First-principles data

BiCrVTi₅ in R3m
functional: r2SCAN
magnetic moment per atom: 0.13 Bohr magnetons per atom

Ni₂V₄C in Fd-3m
functional: r2SCAN
remark: the magnetic order is undecided
magnetic moment per atom: 0.00 Bohr magnetons per atom

TiGe₂ in Cmcm
functional: r2SCAN
magnetic moment per atom: 0.00 Bohr magnetons per atom

Ti₃MgSe₆ in P-31m
functional: r2SCAN+rVV10
remark: the magnetic order is undecided
magnetic moment per atom: 0.20 Bohr magnetons per atom

Zn₃Ba₃N₄ in P4/mmm
functional: r2SCAN
magnetic moment per atom: 0.00 Bohr magnetons per atom

SnBaS₃ in Pnma
functional: r2SCAN+rVV10
magnetic moment per atom: 0.00 Bohr magnetons per atom

Ni2SiTe4 in Pm
functional: r2SCAN+rVV10
magnetic moment per atom: 0.00 Bohr magnetons per atom

Ac₂RaO₄ in Cmcm
functional: HSE06
magnetic moment per atom: 0.00 Bohr magnetons per atom

pre-perovskite TiPbO₃
functional: r2SCAN
magnetic moment per atom: 0.00 Bohr magnetons per atom

Fe₂LuGe₂ in I4/mmm
functional: r2SCAN
magnetic moment per atom: 1.05 Bohr magnetons per atom

MoSnN in P-1
functional: r2SCAN+rVV10
magnetic moment per atom: 0.00 Bohr magnetons per atom

ZnV₄Si₃ in I4/mcm
functional: r2SCAN
magnetic moment per atom: 0.00 Bohr magnetons per atom